[DFT (r2SCAN)] Ir₂Mn (space group Immm): magnetization allowing for noncollinear spins = 0.00 T, ΔE = E(FM) − E(lowest order, noncollinear included) = 218 meV per magnetic atom